Simulation summary

1. bare amorphous Al2O3, one impact of a neutral 25 eV Ar atom, θ = 0°, impact point 0.1 Å from the topmost atom, O, trajectory 0.10 Å from top-level O and 1.49 Å from Al lying 0.5 Å beneath the top, T = 0 K, depth measured downward from the host's top atom, negative above it: r2SCAN molecular dynamics (remark: one trajectory, not a mean; a learned potential made the glass) projectile depth after 1.2 fs -3.32 Å, projectile depth after 7.1 fs -2.67 Å, projectile depth after 13.1 fs -2.02 Å, projectile depth after 19.8 fs -1.39 Å, projectile depth after 21.4 fs -1.27 Å, projectile depth after 31.9 fs -0.76 Å
2. wurtzite AlN (P63mc, no. 186), tungsten-on-aluminum substitution, charge -1, spin 2, about Cs symmetry, nucleus: Al with 4 N at 1.85 to 1.91 Å, 3.07 Å from the atom with the most spin: PBEsol on HSE06 geometries (remark: sensitive to the k-mesh) integrated spin magnetization in the atom's Voronoi volume 0.017 electrons
3. amorphous oxide with a metal composition of In:Ga:Zn = 1:3:6, O atom (bonded to 1 Ga and 3 Zn at 1.84 to 2.35 Å), quenched structure 5, no defects: r2SCAN meta-GGA (remark: such values missed their lab check; a learned potential made the glass; the sign means little, as η is near 1) ¹⁷O quadrupolar coupling constant C_Q -2.63 MHz, EFG asymmetry parameter η 0.96
4. bare Rh(111), band of the bend of NH bonded to N and two Rh (the lower in wavenumber of 2 such; one mode per cell) at the reacting site after the step N2H4 → NHNH2* + H* (N2H4 dissociates at a bond to H), 1.0 nm² cell: DFT (PBEsol) (remark: not checked against measurements; the product may have lower forms) absolute IR intensity A per cell (E-field perpendicular to the surface) 0.0 km/mol